Computed values

wolframite-type gallium tantalate, under uniaxial strain of -0.5% in the [100] direction / GGA-PBEsol / energy relative to the unstrained cell: 0.159 meV/atom / uniaxial stress, positive in tension: -0.927 GPa
Cs2TlCl3 (Immm), (001) in-plane biaxial strain of +1.5% / LDA / energy relative to the unstrained cell: 1.676 meV/atom / mean in-plane stress, positive in tension: 0.491 GPa
SiC (P3m1), +3% uniaxial strain along [11-20] / r²SCAN / energy relative to the unstrained cell: 13.62 meV/atom / uniaxial stress, positive in tension: 13.79 GPa
delafossite silver aluminum oxide (R-3m), -2.25% axial strain along [1-100] at fixed cross-section / GGA-PBEsol / energy relative to the unstrained cell: 5.883 meV/atom / uniaxial stress, positive in tension: -7.334 GPa
Ag3Sb (Pmmn), under biaxial strain of +2.25% in the (010) plane, other dimensions fixed / PET-OMat-S (machine-learned potential) / energy relative to the unstrained cell: 8.865 meV/atom / mean in-plane stress, positive in tension: 2.986 GPa
MgBi2Te4 (R-3m), +3.6% shear strain between [0001] and [1-100] / GFN1-xTB (tight binding) / energy relative to the unstrained cell: 3.101 meV/atom / shear stress: 1.162 GPa
B2PAs (P-4m2), under uniaxial strain of -2.4% in the [100] direction / GFN1-xTB (tight binding) / energy relative to the unstrained cell: 7.645 meV/atom / uniaxial stress, positive in tension: -8.309 GPa
ordered Mg0.4Cd0.6S0.6Se0.4 (R3m), (0001) in-plane biaxial strain of +3% / optB88-vdW / energy relative to the unstrained cell: 12.33 meV/atom / mean in-plane stress, positive in tension: 2.502 GPa
cubic zinc telluride, applied [110]–[001] shear of +4.5% / r²SCAN / energy relative to the unstrained cell: 6.082 meV/atom / shear stress: 1.515 GPa
MgZn4SeTe4 (Imm2), +2.4% uniaxial strain along [001], other dimensions held / LDA / energy relative to the unstrained cell: 3.495 meV/atom / uniaxial stress, positive in tension: 1.708 GPa
θ-aluminium oxide (C2/m), under uniaxial strain of -1.5% in the [010] direction / MS-B86bl / energy relative to the unstrained cell: 2.510 meV/atom / uniaxial stress, positive in tension: -5.405 GPa
CdZn4Te5 (P3m1), +1% biaxial strain in the (0001) plane / r²SCAN / energy relative to the unstrained cell: 1.777 meV/atom / mean in-plane stress, positive in tension: 0.934 GPa